Computed values

ScTaGe2Te2 (P4mm, #99) by PBEsol -> lattice constant a 3.811 Å, lattice constant c 8.348 Å
NbRu2Al (P4/mmm), neutral Ru vacancy, 32-atom cell, from the pure elements by PBEsol (remark: doubtful: it includes the strain energy of another functional's geometry) -> formation energy 2.22 eV
Pb3S2Se (P-1) by HSE06 -> theoretical widest gap near the Fermi level 0.871 eV, theoretical gap between filled and empty levels 0.871 eV
AuCuSn2, (10-10) film, about 7 Å thick, with In for the outermost Sn by PBEsol -> work function 3.96 eV
SnSi2Ge3 (P3m1, #156), Sb substituting for Ge (next to 3 Si and 1 Sn), 16.7% Sb by PBE -> density of states within about 0.4 eV of the Fermi level 0.285 states/eV per atom
InGaAlN3 (P21), (100) surface, 14.7 Å film by PBEsol -> ionization potential 5.59 eV
ScAlN2 (Cm) by HSE06 -> theoretical widest gap near the Fermi level 1.938 eV, theoretical gap between filled and empty levels 1.938 eV
AgAl (R-3m, #166), (11-20) slab, 8.9 Å film by PBEsol (remark: doubtful: it includes the strain energy of another functional's geometry) -> surface energy 1.12 J/m²